Simulation summary

DFT-r2SCAN predicts that Sc2MnRh5B2 (P4/mbm) has a reflectivity at 450 nm of 44 %, a reflectivity at 550 nm of 51 %, a reflectivity at 633 nm of 56 % and a reflectivity at 650 nm of 56 %.
DFT-r2SCAN predicts that Pt2Bi (C2/m) has a reflectivity at 450 nm of 55 %, a reflectivity at 550 nm of 62 %, a reflectivity at 633 nm of 63 % and a reflectivity at 650 nm of 64 %.
DFT-r2SCAN predicts that DyCoSi2 (Cmcm) has a reflectivity at 450 nm of 40 %, a reflectivity at 550 nm of 40 %, a reflectivity at 633 nm of 43 % and a reflectivity at 650 nm of 45 %.
DFT-r2SCAN predicts that Ca2PtSn3 (Cm) has a reflectivity at 450 nm of 54 %, a reflectivity at 550 nm of 54 %, a reflectivity at 633 nm of 55 % and a reflectivity at 650 nm of 54 %.
DFT-r2SCAN gives Hf2Ni2Ga (Cmmm) a reflectivity at 450 nm of 46 %, a reflectivity at 550 nm of 50 %, a reflectivity at 633 nm of 53 % and a reflectivity at 650 nm of 53 %.
DFT-r2SCAN predicts that Ti3N (R-3c) has a reflectivity at 450 nm of 48 %, a reflectivity at 550 nm of 54 %, a reflectivity at 633 nm of 53 % and a reflectivity at 650 nm of 54 %.
DFT-r2SCAN predicts that Hf4GaSnC2 (P-6m2) has a reflectivity at 450 nm of 47 %, a reflectivity at 550 nm of 47 %, a reflectivity at 633 nm of 53 % and a reflectivity at 650 nm of 54 %.
DFT-r2SCAN gives La4As3O4 (Amm2) a reflectivity at 450 nm of 27 %, a reflectivity at 550 nm of 23 %, a reflectivity at 633 nm of 25 % and a reflectivity at 650 nm of 25 %.